DFT results

At the r2SCAN+rVV10 level, C16H9ClF3N3O2 in Pc, No. 7 shows an average atomic basin volume of carbon from Bader analysis of 9.3 Å3, an average atomic basin volume of hydrogen from Bader analysis of 6.0 Å3, an average atomic basin volume of oxygen from Bader analysis of 15.0 Å3, an average atomic basin volume of nitrogen from Bader analysis of 14.8 Å3, an average atomic basin volume of chlorine from Bader analysis of 31.0 Å3 and an average atomic basin volume of fluorine from Bader analysis of 15.3 Å3.
At the r2SCAN meta-GGA level, Pt12CuIn3 in P4/mmm, No. 123 shows an average atomic basin volume of platinum from Bader analysis of 17.0 Å3, an average atomic basin volume of copper from Bader analysis of 10.1 Å3 and an average atomic basin volume of indium from Bader analysis of 12.6 Å3.
According to r2SCAN meta-GGA, BaIrH5 in Pna21, No. 33 has an average atomic basin volume of barium from Bader analysis of 25.4 Å3, an average atomic basin volume of iridium from Bader analysis of 19.8 Å3 and an average atomic basin volume of hydrogen from Bader analysis of 7.1 Å3.
At the r2SCAN meta-GGA level, Lu5Ga3O in I4/mcm, No. 140 shows an average atomic basin volume of lutetium from Bader analysis of 16.7 Å3, an average atomic basin volume of gallium from Bader analysis of 31.5 Å3 and an average atomic basin volume of oxygen from Bader analysis of 13.1 Å3.